Computed values

formula & space group & case & functional & remark & result \\
\hline
Al2 As1 In2 N2 P1 & Pmm2 & +1% biaxial strain in the (100) plane & TM & - & electronic DOS in a window of about ±0.2 eV centered on the Fermi energy 0.227 states/eV per atom; total energy per atom referenced to zero strain 1.384 meV atom⁻¹; average in-plane stress (σ_xx + σ_yy)/2 (tensile > 0) 1.310 GPa \\
Nb2Pt & I4/mcm & +0.8% biaxial strain in the (001) plane & r2SCAN & - & electronic DOS in a window of about ±0.2 eV centered on the Fermi energy 0.861 states/eV per atom; total energy per atom referenced to zero strain 3.061 meV atom⁻¹; average in-plane stress (σ_xx + σ_yy)/2 (tensile > 0) 3.485 GPa \\
hcp Ru & P63/mmc & +3% uniaxial strain along [11-20] & HSE06 & - & electronic DOS in a window of about ±0.2 eV centered on the Fermi energy 0.638 states/eV per atom; ⟨v_F⟩ 8.002 10⁵ m/s; total energy per atom referenced to zero strain 20.43 meV atom⁻¹; σ (uniaxial, tension positive) 15.54 GPa \\
F6 Li1 Sr1 Zn1 & P312 & +0.75% biaxial strain in the (0001) plane & rSCAN & - & electronic DOS in a window of about ±0.2 eV centered on the Fermi energy 1.049 states/eV per atom \\
Al1 In2 P3 & P-3m1 & -3% biaxial strain in the (0001) plane & r2SCAN & - & electronic DOS in a window of about ±0.2 eV centered on the Fermi energy 0.433 states/eV per atom; isotropically averaged Drude plasma energy 5.262 eV; intraband plasma frequency ω_p (E ∥ ab) 5.381 eV; intraband plasma energy for polarisation parallel to the c axis 5.015 eV; direction-averaged resistivity scaling figure of merit (ρ_0λ) 13.33 10⁻¹⁶ Ω m²; ρ_0λ within the basal plane 12.33 10⁻¹⁶ Ω m² \\
Mo2 Ni1 Ru1 & Pmmm & - & TM & - & electronic DOS in a window of about ±0.2 eV centered on the Fermi energy 0.935 states/eV per atom; ⟨v_F⟩ 3.535 10⁵ m/s \\
In1 Ru1 Zr2 & P4/mmm & at 4 GPa & TPSS & - & electronic DOS in a window of about ±0.2 eV centered on the Fermi energy 0.790 states/eV per atom; ⟨v_F⟩ 2.799 10⁵ m/s \\
VPt & P4/mmm & +1.5% biaxial strain in the (100) plane & LDA & - & electronic DOS in a window of about ±0.2 eV centered on the Fermi energy 0.700 states/eV per atom; ⟨v_F⟩ 4.626 10⁵ m/s; total energy per atom referenced to zero strain 12.03 meV atom⁻¹; average in-plane stress (σ_xx + σ_yy)/2 (tensile > 0) 9.323 GPa \\
Hf1 Si1 Ti1 & P4/nmm & - & r2SCAN+SOC & - & electronic DOS in a window of about ±0.2 eV centered on the Fermi energy 0.777 states/eV per atom; energy difference ΔE with respect to the P-62m phase 27.05 meV atom⁻¹ \\
Hf1 P2 V3 & I4mm & -0.75% biaxial strain in the (110) plane & HSE06 & - & electronic DOS in a window of about ±0.2 eV centered on the Fermi energy 0.467 states/eV per atom; total energy per atom referenced to zero strain 2.443 meV atom⁻¹; average in-plane stress (σ_xx + σ_yy)/2 (tensile > 0) -3.887 GPa \\
Ta2 Ti1 W2 & C2/m & - & HSE03+SOC & - & electronic DOS in a window of about ±0.2 eV centered on the Fermi energy 0.798 states/eV per atom \\
Mn3 Te4 & R-3m & - & HSE06 & doubtful & electronic DOS in a window of about ±0.2 eV centered on the Fermi energy 0.283 states/eV per atom; spin polarisation near the Fermi level 99.70 % \\
YAg2Zn2 & I4/mmm & -1.2% biaxial strain in the (110) plane & PBEsol & - & electronic DOS in a window of about ±0.2 eV centered on the Fermi energy 0.534 states/eV per atom; total energy per atom referenced to zero strain 2.775 meV atom⁻¹; average in-plane stress (σ_xx + σ_yy)/2 (tensile > 0) -2.087 GPa \\
Sb1 Ta1 Y1 & P4/nmm & on the lattice of YHfSb & optB88-vdW & - & electronic DOS in a window of about ±0.2 eV centered on the Fermi energy 0.694 states/eV per atom \\
V6CN2 & P-31m & on the lattice of Ta6CN2 & HISS+SOC & - & electronic DOS in a window of about ±0.2 eV centered on the Fermi energy 0.358 states/eV per atom \\
As1 Hf1 Nb1 P1 & P-6m2 & - & LDA & - & electronic DOS in a window of about ±0.2 eV centered on the Fermi energy 0.449 states/eV per atom \\
C3 Hf2 Ti1 & I4/mmm & - & HSE06 & - & electronic DOS in a window of about ±0.2 eV centered on the Fermi energy 0.091 states/eV per atom \\
Ag1 Co2 Y1 & P4/mmm & on the lattice of ScCo2Ag & r2SCAN+SOC & - & electronic DOS in a window of about ±0.2 eV centered on the Fermi energy 0.595 states/eV per atom; largest single-site spin moment (m_max) 1.130 μB; maximum on-site orbital magnetic moment (absolute value) 0.069 μB \\
Ag1 In5 Y1 & P4/mmm & - & PBEsol+SOC & - & electronic DOS in a window of about ±0.2 eV centered on the Fermi energy 0.451 states/eV per atom \\
Al2 Mg6 N1 & Fm-3m & on the lattice of Mg6Ga2N & r2SCAN+D4 & - & electronic DOS in a window of about ±0.2 eV centered on the Fermi energy 0.402 states/eV per atom \\
La1 Si1 Ta1 & P4/nmm & - & optB86b-vdW & doubtful & electronic DOS in a window of about ±0.2 eV centered on the Fermi energy 0.666 states/eV per atom \\
Ge1 In1 Pt6 & P4/mmm & - & r2SCAN & - & electronic DOS in a window of about ±0.2 eV centered on the Fermi energy 0.507 states/eV per atom \\
Al2 Co3 W1 & P4/mmm & +1.5% biaxial strain in the (001) plane & r2SCAN & - & electronic DOS in a window of about ±0.2 eV centered on the Fermi energy 0.447 states/eV per atom; total energy per atom referenced to zero strain 6.933 meV atom⁻¹; average in-plane stress (σ_xx + σ_yy)/2 (tensile > 0) 6.113 GPa \\
VGa & Cmcm & -0.75% biaxial strain in the (001) plane & HSE06 & - & electronic DOS in a window of about ±0.2 eV centered on the Fermi energy 0.216 states/eV per atom; ⟨v_F⟩ 4.288 10⁵ m/s \\
yttrium dialuminide & P6/mmm & +2% biaxial strain in the (0001) plane, other dimensions held & r2SCAN & - & electronic DOS in a window of about ±0.2 eV centered on the Fermi energy 0.402 states/eV per atom; ⟨v_F⟩ 6.161 10⁵ m/s; average in-plane stress (σ_xx + σ_yy)/2 (tensile > 0) 3.931 GPa \\
LuPt2Al3 & P6/mmm & - & r2SCAN+SOC & - & electronic DOS in a window of about ±0.2 eV centered on the Fermi energy 0.385 states/eV per atom \\
Nb2PtAu & P4/mmm & - & PBEsol & doubtful & electronic DOS in a window of about ±0.2 eV centered on the Fermi energy 0.687 states/eV per atom; ⟨v_F⟩ 4.530 10⁵ m/s \\
In1 Ir2 Y2 & Immm & - & r2SCAN & - & electronic DOS in a window of about ±0.2 eV centered on the Fermi energy 0.644 states/eV per atom; isotropically averaged Drude plasma energy 3.798 eV; direction-averaged resistivity scaling figure of merit (ρ_0λ) 15.48 10⁻¹⁶ Ω m² \\
Hf2 N4 W1 Zr1 & P3m1 & - & PBEsol & - & electronic DOS in a window of about ±0.2 eV centered on the Fermi energy 0.407 states/eV per atom; Hill-averaged shear modulus G_H 139.5 GPa; Hill-averaged Young's modulus 360.8 GPa; C11 503.9 GPa; C12 186.1 GPa; C13 192.3 GPa \\
MgCuGa & I4mm & - & r2SCAN & - & electronic DOS in a window of about ±0.2 eV centered on the Fermi energy 0.284 states/eV per atom; ⟨v_F⟩ 10.52 10⁵ m/s; isotropically averaged Drude plasma energy 7.850 eV; intraband plasma frequency ω_p (E ∥ ab) 7.869 eV; intraband plasma energy for polarisation parallel to the c axis 7.811 eV; direction-averaged resistivity scaling figure of merit (ρ_0λ) 9.645 10⁻¹⁶ Ω m² \\
As2 Au1 Ge1 & C2/m & - & HSE06 & - & electronic DOS in a window of about ±0.2 eV centered on the Fermi energy 0.255 states/eV per atom; ⟨v_F⟩ 10.29 10⁵ m/s \\
H4 Mg2 Pd1 & I4/mmm & - & TASK & - & electronic DOS in a window of about ±0.2 eV centered on the Fermi energy 0.093 states/eV per atom \\